Pt2GeSi in Pmn21, (010) surface, 11.6 Å film by rSCAN (remark: doubtful: it includes the strain energy of another functional's geometry) => surface energy 1.32 J/m²
(110)-oriented PdAu surface in Pm3̄m, no. 221, 6.8 Å thick layer by EAM (force field) => surface energy 1.24 J/m²
LaPtGe in I41md, (110) surface, 6.1 Å film by DFT (PBEsol) (remark: doubtful: it includes the strain energy of another functional's geometry) => surface energy 1.14 J/m²
hcp Ni in P63/mmc, (0001) surface, 10.2 Å film by DFT (PBE) => surface energy 1.86 J/m² [observed: Ni (Fm-3m): mean surface energy = 2.28 J/m² (crystal-vapor)]
(112̄0)-oriented 2H-silver surface, 4.3 Å thick layer by SCC-DFTB (tight binding) => surface energy 1.24 J/m² [observed: Ag (Fm-3m): mean surface energy = 1.1 J/m² (at the melting point)]
Si2CGe in P3m1, (11-20) surface, 6.8 Å film by DFT (PBE) (remark: doubtful: it includes the strain energy of another functional's geometry) => surface energy 0.26 J/m²
(112̄0)-oriented MgPbCSe surface in R3m, no. 160, 5.9 Å thick layer by DFT (PBEsol) (remark: doubtful: the cells may differ in a second way, such as a distortion that only some of them made, so their differences needn't come from the stated change) => surface energy -0.50 J/m²
NaLi5P2 in P3m1, (11-20) surface, 6.5 Å film by DFT-LDA (remark: doubtful: it includes the strain energy of another functional's geometry) => surface energy 0.75 J/m²
(001)-oriented Hf₃S₄ surface in C2/m, no. 12, 11.2 Å thick layer by PET-MAD-S 1.6 (machine-learned potential) => surface energy 0.57 J/m²
Sr2MgH6 in P-3m1, (10-10) surface, 18.7 Å film by r2SCAN+D4 (remark: doubtful: it includes the strain energy of another functional's geometry) => surface energy 0.84 J/m²
(112̄0)-oriented NaCrSe₂ surface in R3̄m, no. 166, 7.4 Å thick layer by PET-OMat-S (machine-learned potential) => surface energy 0.59 J/m²
Ga2AlAs3 in P3m1, (11-20) surface, 10.2 Å film by SCAN (remark: doubtful: it includes the strain energy of another functional's geometry) => surface energy 0.77 J/m²
(010)-oriented PbHfS₃ surface in Pnma, no. 62, 7.6 Å thick layer by DFT (PBE) => surface energy 0.39 J/m²
(112̄0)-oriented hexagonal yttrium oxide surface in P3̄m1, no. 164, 3.7 Å thick layer by SevenNet-0 (machine-learned potential) => surface energy 1.15 J/m² [observed: Y2O3 (cubic, Ia-3): mean surface energy = 1.66 J/m² (surface enthalpy)]
TaNb3O8 in Cmmm, (010) surface, 10.5 Å film by RPBE (remark: doubtful: it includes the strain energy of another functional's geometry) => surface energy 0.81 J/m²
HfBiZn in P4/mmm, (110) surface, 4.6 Å film by DFT (PBEsol) (remark: doubtful: the cells may differ in a second way, such as a distortion that only some of them made, so their differences needn't come from the stated change) => surface energy 0.82 J/m²